First-principles data

compound; symmetry; system; method; remark; result
ferroelectric orthorhombic HfO2; -; Mg_Hf-Y_Hf; DFT-HSE06; shallow levels aren't counted; "most positive stable net charge 0 e; most negative thermodynamically stable charge state -3 e"
4H-CSi; P63mc, #186; B_Si-O_i; DFT-HSE06; "B_Si–O_i(+1) can rearrange into a lower defect; B_Si–O_i can rearrange into a lower defect; shallow levels aren't counted"; most positive stable net charge 1 e